First-principles data

formula, symmetry, case, theory, remark, result
O5 W1 Zr1, I4mm, at 7.5 GPa, LDA, -, lattice constant a 5.262 Å; unit-cell edge length c 9.180 Å; mass per unit volume 4.640 g/cm^3; average nearest-neighbor distance 1.837 Å; d_min(Zr–first shell) 1.943 Å; distance from Zr to its farthest first-shell neighbor 1.982 Å
C4 Ta3 Zr1, C2/m, -0.5% biaxial strain in the (001) plane, GGA-PBEsol, -, volume per atom 11 Å³/atom
Al1 B1 Sb2, -, 2D sheet, PBEsol+SOC, -, calculated electronic band gap 0.7 eV
F6 Hg1 Rb2 Ru1, Fm-3m, -, GGA-PBEsol, -, mass per unit volume 4.658 g/cm^3; average nearest-neighbor distance 2.300 Å; lattice constant a 9.422 Å; mean distance between the ruthenium site and the 6 closest atoms 1.929 Å
In2GaAlSe6, Cm, -, PBE+D3, -, m_e* 0.17 mₑ
Co1 Fe1 Ni1 Pd1, Pmmm, -, r²SCAN, doubtful, ⟨v_F⟩ 5.167 10⁵ m/s
V2GaO4, Fd-3m, -1% biaxial strain in the (110) plane, LDA, -, mass per unit volume 5.820 g/cm^3; average nearest-neighbor distance 1.864 Å; d_min(O–first shell) 1.807 Å; distance from O to its farthest first-shell neighbor 2.008 Å; out-of-plane strain normal to (110) 1.274 %
Ge1 O8 Zr3, I-42m, +0.8% biaxial strain in the (001) plane, HSE06@PBE, -, calculated electronic band gap 6.0 eV